Na3HgF6 in R3, neutral Na vacancy (site 2 of 3), 30-atom cell; HSE06 (remark: doubtful: the average over energy may be far from the value at the Fermi level itself, and can even change the other way); average DOS within approximately ±0.4 eV of the Fermi level: 0.557 states/eV per atom